With DFT-HSE06, we obtain for Sn replacing In in rhombohedral In3Pd4 (R-3) (1 in 12) a mean density of states in a window of roughly ±0.4 eV centred on EF of 0.268 states/eV per atom.
Calculations on tetragonal Mn8Si (I4/mmm) with DFT-PBEsol yield a mean density of states in a window of roughly ±0.4 eV centred on EF of 1.252 states/eV per atom.
With BEEF-vdW, we obtain for a slab cut parallel to the (110) plane of ZnAgPtSc (about 9 Å thick, with Cd for the outermost Ag) a work function Φ of 4.08 eV.
With DFT-PBEsol, we obtain for the (110) face of tetragonal BeGeSb2 (I-42d) (8.2 Å film) (remark: doubtful: the gap is so narrow that the bands may be crossed or inverted) a calculated Eg^dir of 0.577 eV.